{"formula": "complex between the products Ga(CH3CH)(C2H5)2 and OH of the gas-phase Ga(C2H5)3 + O abstraction reaction", "case": "multiplicity = 3", "xc": "r2SCAN-D4//ωB97X-D3(BJ)", "remark": "not checked against measurements", "enthalpy at 298 K relative to the separated reactants [kJ/mol]": -261.9}
{"formula": "prereaction complex for the ligand exchange ScCl3(g) + GeH4(g) → ScHCl2(g) + GeH3Cl(g)", "case": "spin singlet", "xc": "ωB97M-V//ωB97X-D3(BJ)", "remark": "not checked against measurements", "enthalpy at 298 K relative to the separated reactants [kJ/mol]": -40.1}
{"formula": "reactant complex of the gas-phase oxidative addition Ir(hfac)(CO)2 + N2H4 → Ir(hfac)(NH2)2(CO)2", "case": "singlet; hfac: hexafluoroacetylacetonate", "xc": "PW6B95-D3(BJ)//ωB97X-D3(BJ)", "remark": "not checked against measurements", "enthalpy at 298 K relative to the separated reactants [kJ/mol]": -30.5}
{"formula": "reactant complex of the gas-phase oxygen transfer Cu(hfac) + N2O → CuO(hfac) + N2", "case": "singlet; hfac: hexafluoroacetylacetonate", "xc": "r2SCAN-D4//ωB97X-D3(BJ)", "remark": "not checked against measurements", "enthalpy at 298 K relative to the separated reactants [kJ/mol]": -102.6}